Simulation summary

| Compound | Symmetry | Functional | Result |
|---|---|---|---|
| Ca2Ni12P7 | P-6 | DFT (r2SCAN) | volume-normalised absorption cross-section of a small spherical particle in water over 400–700 nm 21 μm²/μm³; volume-normalised absorption cross-section of a small spherical particle in water over 700–1350 nm 6.3 μm²/μm³ |
| Se4TaZr | C2/m | r2SCAN+rVV10 | formation enthalpy -1.22 eV per atom |
| SrS3 (strontium trisulfide) | P-42_1m | DFT (r2SCAN) | mh (∥ ab) 2.2 mₑ; hole eff. mass (c direction) 2.8 mₑ |
| AlCuLaPt2 | I-4m2 | DFT (r2SCAN) | Fermi-level DOS including spin-orbit effects 0.42 per eV per atom; E_coh with spin-orbit coupling 5.23 eV per atom |